DFT results

We ran HSE06 on the (100) face of Hf2Al intermetallic (space group I4/mcm) (13.5 Å thick film) (remark: doubtful: it includes the strain energy of another functional's geometry) and found that its γ_surf is 2.18 J/m^2.
When the (110) surface of Zr2InAl (space group P4/mmm) (8.6 Å film) is calculated with PBEsol, the γ_surf is 1.53 J/m^2.
We ran MS0 on the (100) face of beryllium zinc telluride (BeZn2Te3) (space group Imm2) (10.4 Å thick film) (remark: doubtful: it includes the strain energy of another functional's geometry) and found that its γ_surf is 0.33 J/m^2.
We ran r2SCAN on the (100) face of RhCu3 intermetallic (space group I4/mmm) (7.3 Å thick film) and found that its γ_surf is 1.95 J/m^2.